a tunnelling model on r2SCAN (VASP, relaxed) predicts that the B-for-Si substitution in layer 1 of a-Ti<sub>0.33</sub>Si<sub>0.67</sub>/Si interface sample 3 (site 2, NN: 1 Ti + 4 Si) has a log base 10 of the area-specific contact resistance in Ω cm² of -9.00.

PET-MAD (a learned potential, unrelaxed) predicts that Sn for Si in the film (site 11, with 9 Ti as neighbours) at a contact of amorphous Ti0.62Si0.38 on Si, sample 4 has a segregation energy relative to the bulk of 0.0763 eV.

HSE06 predicts that the O→S_O hop of S across Si⁴⁺ in a-SiO<sub>2</sub> (model A, site 144, θ(Si–O–Si) = 174°, 131°) has a formation energy referenced to the atom in crystalline Si of 2.41 eV, a ΔE of the hop of -2.36 eV and an E<sub>mig</sub> of 0.113 eV.

PET-MAD (a learned potential) predicts that an elementary Sb diffusion step along Si⁰→Si²⁺→O at a thick interface of SiO<sub>2</sub> with (001)-oriented silicon (model C, entry 30, 2.33 Å Si–Si bond, 141° Si–O–Si angle) has a formation energy referenced to the atom in crystalline Si of 3.59 eV and a ΔE of the hop of -0.935 eV.

CCSD(T) (Psi4, basis: jun-cc-pV(T+d)Z) gives H<sub>3</sub>C-SiH<sub>3</sub> bond activation by insertion of CHF a ΔE‡ for insertion of 20.36 kJ mol⁻¹, an E(products) − E(reactants) of -319.82 kJ mol⁻¹ and a ΔE<sub>ST</sub> of the inserting species of 60.34 kJ mol⁻¹.

PET-MAD (a learned potential) predicts that a (10-15) ruthenium grain boundary with sulfur in interstice 1 and the compressed host atom removed has a GB segregation energy E<sub>seg</sub> per defect of -1.39 eV, a grain boundary energy of 1.41 J/m^2 and an excess volume ΔV/A of 0.652 Å.

a tunnelling model on r2SCAN (VASP, relaxed) gives P_Si at the a-Ni<sub>0.50</sub>Si<sub>0.50</sub>/Si contact (plane 3, site 1, 4 Si neighbours, sample 3) a log base 10 of the area-specific contact resistance in Ω cm² of -9.43.

PET-MAD (a learned potential, unrelaxed) predicts that the phosphorus impurity in an open-volume site of an amorphous Ti<sub>0.33</sub>(Si,Ge)0.67 contact film on Si<sub>0.5</sub>Ge<sub>0.5</sub> (site 1, empty coordination shell, sample 3) has a segregation energy relative to the bulk of 1.84 eV.

PET-MAD (a learned potential) predicts that the Cu Σ5(310) grain boundary with S at interstitial site 3 has a GB segregation energy E<sub>seg</sub> per defect of -0.839 eV and an excess volume ΔV/A of 0.928 Å.

the mean of r2SCAN and BEEF-vdW gives oxygen on a monolayer of Ni on Rh on Cu(111) at +1.4% strain an adsorption energy E<sub>ads</sub> of O at 1/4 monolayer of -2.50 eV, an incremental adsorption energy of O from 1/4 to 1/2 ML coverage of -1.83 eV, an O adsorption energy (θ = 1/2 → 1 ML) of -0.392 eV, a change in surface work function upon adsorption of 1/4 ML of 0.88 eV, a vertical vibrational frequency of oxygen at a coverage of 1/4 monolayer of 467 cm-1 and an energy change ΔE for reversing the order of the top two layers beneath an oxygen adlayer of 0.30 eV per atom.

PET-MAD (a learned potential) gives O adsorbed on monolayer Pd on Pt(111) under +2% strain an adsorption energy E<sub>ads</sub> of O at 1/4 monolayer of -2.41 eV, an incremental adsorption energy of O from 1/4 to 1/2 ML coverage of -1.79 eV, an O adsorption energy (θ = 1/2 → 1 ML) of -0.542 eV and a vertical vibrational frequency of oxygen at a coverage of 1/4 monolayer of 453 cm-1.

the mean of r2SCAN and BEEF-vdW gives O adsorbed on monolayer Mo on Pt(111) an adsorption energy E<sub>ads</sub> of O at 1/4 monolayer of -4.24 eV, an incremental adsorption energy of O from 1/4 to 1/2 ML coverage of -4.22 eV, an O adsorption energy (θ = 1/2 → 1 ML) of -3.85 eV, a change in surface work function upon adsorption of 1/4 ML of -0.22 eV, a vertical vibrational frequency of oxygen at a coverage of 1/4 monolayer of 503 cm-1 and an energy change ΔE for reversing the order of the top two layers beneath an oxygen adlayer of 0.85 eV per atom.

the mean of r2SCAN and BEEF-vdW gives chemisorbed oxygen on Cu(111) with +10% lattice strain an adsorption energy E<sub>ads</sub> of O at 1/4 monolayer of -2.07 eV, an incremental adsorption energy of O from 1/4 to 1/2 ML coverage of -1.03 eV, an O adsorption energy (θ = 1/2 → 1 ML) of 0.359 eV, a change in surface work function upon adsorption of 1/4 ML of 0.87 eV and an energy change ΔE for reversing the order of the top two layers beneath an oxygen adlayer of 0.00 eV per atom.

PET-MAD (a learned potential, unrelaxed) gives wide sample 5 of the contact of amorphous Ti<sub>0.50</sub>Si<sub>0.50</sub> on silicon with Si replaced by As at plane 4, site 1 (4 Si neighbours) a segregation energy relative to the bulk of -0.124 eV.

PET-MAD (a learned potential, unrelaxed) gives Se_Si at the a-Ti<sub>0.50</sub>(Si,Ge)0.50/Si<sub>0.5</sub>Ge<sub>0.5</sub> contact (sample 21, plane 4, site 1, neighbours: 1 Ge, 3 Si) a segregation energy relative to the bulk of -0.135 eV.

the mean of r2SCAN and BEEF-vdW gives oxygen on a monolayer of Al on Re on Al(111) an adsorption energy E<sub>ads</sub> of O at 1/4 monolayer of -4.35 eV, an incremental adsorption energy of O from 1/4 to 1/2 ML coverage of -4.34 eV, an O adsorption energy (θ = 1/2 → 1 ML) of -5.28 eV, a vertical vibrational frequency of oxygen at a coverage of 1/4 monolayer of 456 cm-1 and an energy change ΔE for reversing the order of the top two layers beneath an oxygen adlayer of 1.4 eV per atom.